First-principles data

1. substitutional Hf on one Si site 2.7 Å below the Si-terminated IrSi(011) surface, indices refer to a cell with b < a < c: rev-vdW-DF2 (remark: this method missed its lab check on pure metals; a whole plane shifted sideways, so it may depend on the slab's size; reference state: a whole plane shifted sideways, so it may depend on the slab's size) solute segregation energy (zero at the corresponding site 4.5 Å deep, negative where this site is more stable) -0.49 eV
2. single Ge-for-Si substitution 3.1 Å beneath the terminating Ni layer of δ-Ni2Si(100), indices refer to a cell with b < a < c: RPBE on rescaled rev-vdW-DF2 geometries (remark: the same calculation in rev-vdW-DF2 missed its lab check on pure metals) solute segregation energy (zero at the corresponding site 3.5 Å deep, negative where this site is more stable) 0.00 eV